DFT results

- MoPt (space group Pmma), +0.5% uniaxial strain along [100]: PET-MAD-S 1.6 (machine-learned potential) energy relative to the unstrained cell 0.520 meV/atom, uniaxial stress, positive in tension 2.217 GPa
- Cd5ZnSSe5 (space group P3m1), -1% biaxial strain in the (0001) plane: Stillinger-Weber (force field) energy relative to the unstrained cell 2.064 meV/atom, mean in-plane stress, positive in tension -1.279 GPa
- intermetallic NiZn$_7$ (space group Fm$\bar{3}$m), -1.2% biaxial strain parallel to (111): PET-OMAD-S (machine-learned potential) energy relative to the unstrained cell 1.659 meV/atom, mean in-plane stress, positive in tension -1.765 GPa
- intermetallic Ta$_2$MnCuPt$_{12}$ (space group I4/mmm), -1% biaxial strain parallel to (001): PET-OMat-S (machine-learned potential) energy relative to the unstrained cell 2.676 meV/atom, mean in-plane stress, positive in tension -2.816 GPa
- In4SnSe8 (space group R3m), +3% uniaxial strain along [1-100]: r²SCAN energy relative to the unstrained cell 2.478 meV/atom, uniaxial stress, positive in tension 0.950 GPa
- CaPtO$_3$ (calcium platinum oxide) (space group Cmcm), +0.75% shear deformation between [100] and [010]: r²SCAN energy relative to the unstrained cell 0.186 meV/atom, shear stress 0.706 GPa
- Pb6CdS7 (space group I4/mmm), +1% biaxial strain in the (001) plane, other dimensions held: r²SCAN energy relative to the unstrained cell 2.009 meV/atom, mean in-plane stress, positive in tension 1.312 GPa
- Ag2PdO2 (space group Immm), +2% biaxial strain in the (010) plane: PBEsol energy relative to the unstrained cell 3.898 meV/atom, mean in-plane stress, positive in tension 2.436 GPa
- Pb$_3$SnSe$_2$Te$_2$ (space group P4/mmm), uniaxial strain ε = -1.5% along [110]: PET-OMat-S (machine-learned potential) energy relative to the unstrained cell 2.453 meV/atom, uniaxial stress, positive in tension -1.668 GPa
- BaSrZr2O6 (space group Imm2), -2% uniaxial strain along [100]: rigid-ion Morse (force field) energy relative to the unstrained cell 4.216 meV/atom, uniaxial stress, positive in tension -4.672 GPa
- Pd$_3$ZnO$_6$ (palladium zinc oxide) (space group Cmmm), uniaxial strain ε = -1.5% along [010]: PET-OMAD-S (machine-learned potential) energy relative to the unstrained cell 1.813 meV/atom, uniaxial stress, positive in tension -3.531 GPa
- Sr$_2$PtCoSi$_2$ (strontium platinum cobalt silicide) (space group P$\bar{4}$m2), +1.6% biaxial strain parallel to (001): r²SCAN (remark: doubtful) energy relative to the unstrained cell 4.053 meV/atom
- ordered Al$_{0.8}$In$_{0.2}$P$_{0.4}$Sb$_{0.6}$ (space group Imm2), +1.5% uniaxial deformation along [001], cell otherwise fixed: MACE-MPA-0 (machine-learned potential) energy relative to the unstrained cell 1.550 meV/atom, uniaxial stress, positive in tension 1.227 GPa
- W (space group Im-3m), -1.5% uniaxial strain along [110], other dimensions held: GFN1-xTB (tight binding) energy relative to the unstrained cell 5.870 meV/atom, uniaxial stress, positive in tension -7.806 GPa
- Zn$_4$InPbSi$_2$As$_8$ (space group Amm2), uniaxial strain ε = +2% along [010]: SevenNet-l3i5 (machine-learned potential) energy relative to the unstrained cell 1.724 meV/atom, uniaxial stress, positive in tension 1.134 GPa
- dolomite CaMgC$_2$O$_6$, +1.6% uniaxial deformation along [11$\bar{2}$0], cell otherwise fixed: r²SCAN energy relative to the unstrained cell 1.755 meV/atom, uniaxial stress, positive in tension 3.244 GPa
- BaTiAs2O8 (space group P-3), +4.5% biaxial strain in the (0001) plane: r²SCAN energy relative to the unstrained cell 10.86 meV/atom, mean in-plane stress, positive in tension 2.785 GPa
- Fr$_2$AsOF$_5$ (space group I4mm), uniaxial strain ε = -2.4% along [110]: r2SCAN+D4 energy relative to the unstrained cell 0.609 meV/atom, uniaxial stress, positive in tension -0.371 GPa
- Ni3S (space group C2/m), +3.6% shear strain between [010] and [100]: MACE-MPA-0 (machine-learned potential) energy relative to the unstrained cell 2.474 meV/atom, shear stress 1.823 GPa
- ordered Hf$_{0.5}$Zr$_{0.5}$I$_2$Cl (space group C2), -1% biaxial strain parallel to (001): rev-vdW-DF2 energy relative to the unstrained cell 0.698 meV/atom, mean in-plane stress, positive in tension -0.254 GPa
- SrCu2O2 (space group I41/amd), +1% biaxial strain in the (100) plane: MACE-MPA-0 (machine-learned potential) energy relative to the unstrained cell 1.408 meV/atom, mean in-plane stress, positive in tension 1.459 GPa
- MgZnS2 (space group P-4m2), +1.5% biaxial strain in the (001) plane: LDA energy relative to the unstrained cell 1.977 meV/atom, mean in-plane stress, positive in tension 1.065 GPa
- Ti$_2$AlC MAX phase, uniaxial strain ε = +2% along [0001]: SevenNet-l3i5 (machine-learned potential) energy relative to the unstrained cell 3.766 meV/atom, uniaxial stress, positive in tension 4.228 GPa
- dimanganese nitride (space group Pnnm), +2% biaxial strain parallel to (001): PET-OMat-S (machine-learned potential) energy relative to the unstrained cell 7.077 meV/atom, mean in-plane stress, positive in tension 5.172 GPa
- In3GaAs2Sb2 (space group Pmm2), +3% biaxial strain in the (001) plane, other dimensions held: GAM energy relative to the unstrained cell 13.85 meV/atom, mean in-plane stress, positive in tension 2.153 GPa
- ordered Hg$_{0.2}$Zn$_{0.8}$S$_{0.4}$Te$_{0.6}$ (space group R3m), -0.5% biaxial strain parallel to (0001): PET-OMAD-S (machine-learned potential) energy relative to the unstrained cell 0.403 meV/atom, mean in-plane stress, positive in tension -0.493 GPa
- HfV$_2$Ta$_6$C$_6$ (hafnium vanadium tantalum carbide) (space group Immm), -2.4% biaxial strain parallel to (010): PBEsol energy relative to the unstrained cell 23.65 meV/atom, mean in-plane stress, positive in tension -13.40 GPa
- SrAg$_2$SnS$_4$ (strontium silver tin sulfide) (space group I222), uniaxial strain ε = -2.4% along [010]: PBEsol energy relative to the unstrained cell 1.303 meV/atom, uniaxial stress, positive in tension -0.725 GPa
- Fr2ZnCdAs2 (space group P-6m2), +1% biaxial strain in the (0001) plane: HSE06 energy relative to the unstrained cell 2.064 meV/atom, mean in-plane stress, positive in tension 0.926 GPa
- Sr$_2$AuAsO$_6$ (space group C2/m), -0.75% biaxial strain parallel to (010): MACE-MPA-0 (machine-learned potential) energy relative to the unstrained cell 0.847 meV/atom, mean in-plane stress, positive in tension -1.316 GPa
- NaAgZnSnS4 (space group I-4), +3% biaxial strain in the (100) plane, other dimensions held: PET-OMAD-S (machine-learned potential) energy relative to the unstrained cell 13.21 meV/atom, mean in-plane stress, positive in tension 2.850 GPa
- Hf2TiSSe5 (space group P3m1), +1.5% biaxial strain in the (0001) plane: r2SCAN+D3(BJ) energy relative to the unstrained cell 4.559 meV/atom, mean in-plane stress, positive in tension 2.162 GPa